Computed values

PBEsol + non-self-consistent spin-orbit coupling on rescaled r²SCAN geometries gives a free-standing 1.19 nm thick (101) film of MoSi2 [I4/mmm] (12 atomic layers, both faces Si-terminated and cut 0.99 Å above the next Mo layer, 300 K, current along [1-1-1]) (remark: not checked against measurements) a ballistic conductance per unit width at E − EF = -0.2 eV of 6.46 G₀/nm, a ballistic conductance per unit width at E − EF = -0.1 eV of 6.66 G₀/nm, a ballistic conductance per unit width at E − EF = +0.1 eV of 5.82 G₀/nm and a ballistic conductance per unit width at E − EF = +0.2 eV of 4.71 G₀/nm. PBEsol + non-self-consistent spin-orbit coupling on rescaled r²SCAN geometries gives a substrate-free layer, 0.48 nm thick, parallel to the (0001) plane of molybdenum monophosphide (MoP) [P-6m2] (3 atomic layers, Mo-terminated on both sides, T = 300 K, transport along [11-20]) (remark: not checked against measurements) a ballistic conductance per unit width at E − EF = -0.2 eV of 8.58 G₀/nm, a ballistic conductance per unit width at E − EF = -0.1 eV of 7.73 G₀/nm, a ballistic conductance per unit width at E − EF = +0.1 eV of 7.96 G₀/nm and a ballistic conductance per unit width at E − EF = +0.2 eV of 8.43 G₀/nm. RPBE on rescaled r²SCAN geometries gives a substrate-free layer, 0.6 nm thick, parallel to the (001) plane of platinum monosilicide (PtSi) [Pnma] ([100] transport at 300 K, 8 atomic layers, two Si-terminated surfaces with an as-cut outer Si–Pt interlayer distance of 0.66 Å) (remark: not checked against measurements) a width-normalized ballistic conductance of 3.46 G₀/nm, a ballistic electrical conductance divided by cross-section area of 0.445 ×10¹⁵ S/m², a ballistic conductance per unit area normalised by its bulk value of 1.03 and a CRTA conductivity divided by the bulk value at identical τ of 0.552. PBEsol + non-self-consistent spin-orbit coupling on rescaled r²SCAN geometries gives a substrate-free layer, 0.67 nm thick, parallel to the (111) plane of iridium (Ir) [Fm-3m] (3-monolayer film, J ∥ [1-21], 300 K) (remark: not checked against measurements) a width-normalized ballistic conductance of 17.0 G₀/nm, a ballistic electrical conductance divided by cross-section area of 1.98 ×10¹⁵ S/m², a ballistic conductance per unit area normalised by its bulk value of 1.03 and a CRTA conductivity divided by the bulk value at identical τ of 0.701. PBEsol on rescaled r²SCAN geometries gives a substrate-free layer, 1.24 nm thick, parallel to the (100) plane of cobalt disilicide (CoSi2) [Fm-3m] (9 atomic layers, Si-terminated on both sides, ordered Cl adlayer of 7.1 atoms/nm² on the top surface, T = 300 K, transport along [001]) (remark: not checked against measurements) a width-normalized ballistic conductance of 12.5 G₀/nm, a ballistic electrical conductance divided by cross-section area of 0.779 ×10¹⁵ S/m², a ballistic conductance per unit area normalised by its bulk value of 0.966, a CRTA conductivity divided by the bulk value at identical τ of 0.741 and a ballistic conductance normalized to the clean-film value in the same crystallographic direction of 0.839. PBEsol on rescaled r²SCAN geometries gives a substrate-free layer, 3.92 nm thick, parallel to the (111) plane of copper (Cu) [Fm-3m] (19-monolayer film, J ∥ [10-1], 300 K) (remark: not checked against measurements) a ballistic conductance per unit width at E − EF = -0.2 eV of 58.1 G₀/nm, a ballistic conductance per unit width at E − EF = -0.1 eV of 58.6 G₀/nm, a ballistic conductance per unit width at E − EF = +0.1 eV of 59.4 G₀/nm and a ballistic conductance per unit width at E − EF = +0.2 eV of 59.5 G₀/nm. RPBE on rescaled r²SCAN geometries predicts that a free-standing 1.42 nm thick (111) film of Ag [Fm-3m] (6 atomic layers, 300 K, current along [1-21]) (remark: not checked against measurements) has a ballistic conductance per unit width at E − EF = -0.2 eV of 15.1 G₀/nm, a ballistic conductance per unit width at E − EF = -0.1 eV of 15.4 G₀/nm, a ballistic conductance per unit width at E − EF = +0.1 eV of 15.6 G₀/nm and a ballistic conductance per unit width at E − EF = +0.2 eV of 15.6 G₀/nm. RPBE on rescaled r²SCAN geometries predicts that a substrate-free layer, 1.27 nm thick, parallel to the (10-10) plane of tantalum(III) nitride (TaN) [P-6m2] (thickness: 10 atomic layers, surfaces: nonequivalent, top termination: Ta, temperature: 300 K, current direction: [1-210]) (remark: not checked against measurements; a slightly lower magnetic state may exist) has a ballistic conductance per unit width at E − EF = -0.2 eV of 8.99 G₀/nm, a ballistic conductance per unit width at E − EF = -0.1 eV of 8.67 G₀/nm, a ballistic conductance per unit width at E − EF = +0.1 eV of 8.13 G₀/nm and a ballistic conductance per unit width at E − EF = +0.2 eV of 7.20 G₀/nm.